HfCl4 adsorbed on β-phase Si3N4 (0001) facet with areal densities [Cl] = 6.0 nm⁻² and [NH] = 6.0 nm⁻² (1.50 nm² cell, gas at 10 Pa) was studied in transition-state theory on r2SCAN+rVV10 (remark: not checked against measurements), where its log10 of the equilibrium fractional coverage by the intact molecule, ignoring reactions (250 °C) equals -9.9.
WF6 adsorbed on a full inhibitor layer of aniline (bound by aniline → C6H6N* + ½ H2; 2.7 per nm²) on clean W(110) (1.48 nm² cell, gas at 10 Pa) was studied in transition-state theory on optB88-vdW//r2SCAN+rVV10 (remark: not checked against measurements; the adsorbed precursor is ionized, so this holds only at about one per cell; with estimated vibrations), where its log10 of the equilibrium fractional coverage by the intact molecule, ignoring reactions (400 °C) equals -3.5.
Within transition-state theory on optB88-vdW//r2SCAN+rVV10, dicarbonyl(cyclopentadienyl)cobalt adsorbed on non-crystalline HfO2 with 6.7 surface OH groups per square nanometer (1.19 nm² cell, gas at 10 Pa) (remark: not checked against measurements; one patch of a glass that a learned potential made) is found to have a log10 of the equilibrium fractional coverage by the intact molecule, ignoring reactions (250 °C) of -4.7.
Tris(acetylacetonato)ruthenium adsorbed on a full inhibitor layer of (dimethylamino)trimethylsilane (bound by SiMe3(NMe2) → SiC5H14N* + ½ H2; 1.9 per nm²) on clean Ru(0001) (1.57 nm² cell, gas at 10 Pa) was studied in transition-state theory on rev-vdW-DF2//r2SCAN+rVV10 (remark: not checked against measurements; with estimated vibrations), where its log10 of the equilibrium fractional coverage by the intact molecule, ignoring reactions (250 °C) equals -8.5.
(1-ethyl-1,4-cyclohexadiene)(ethylbenzene)ruthenium adsorbed on clean Cu(111) (1.48 nm² cell, gas at 10 Pa) was studied in transition-state theory on rev-vdW-DF2//r2SCAN+rVV10 (remark: this method missed its lab check on desorption), where its log10 of the equilibrium fractional coverage by the intact molecule, ignoring reactions (250 °C) equals -5.1.
Tricarbonyl(trimethylenemethane)ruthenium adsorbed on a full inhibitor layer of 1,3-diisopropylimidazol-2-ylidene (bound by IiPr → C9H15N2* + ½ H2; 1.7 per nm²), less one molecule per cell, on bare (100) face of TiN (1.78 nm² cell, gas at 10 Pa) was studied in transition-state theory on rev-vdW-DF2//r2SCAN+rVV10 (remark: not checked against measurements; with estimated vibrations), where its log10 of the equilibrium fractional coverage by the intact molecule, ignoring reactions (250 °C) equals -6.0.
Within transition-state theory on r2SCAN+rVV10, tricarbonyl(trimethylenemethane)ruthenium adsorbed on a full inhibitor layer of (dimethylamino)dimethyl(octyl)silane (bound by SiMe2(nOct)(NMe2) + H* → SiC10H23* + C2H7N; 2.8 per nm²) on non-crystalline SiO2 with 4.1 surface OH groups per square nanometer (1.45 nm² cell, gas at 10 Pa) (remark: not checked against measurements; one patch of a glass that a learned potential made; the slab has a lower form; with estimated vibrations) is found to have a log10 of the equilibrium fractional coverage by the intact molecule, ignoring reactions (250 °C) of -7.2.
Within transition-state theory on rev-vdW-DF2//r2SCAN+rVV10, MoF6 adsorbed on a full inhibitor layer of 3-hexyne (bound by hexyne → C6H9* + ½ H2; 3.3 per nm²) on bare Mo(110) (1.54 nm² cell, gas at 10 Pa) (remark: not checked against measurements; it binds more strongly between the inhibitors; the adsorbed precursor is ionized, so this holds only at about one per cell; with estimated vibrations) is found to have a log10 of the equilibrium fractional coverage by the intact molecule, ignoring reactions (400 °C) of -3.2.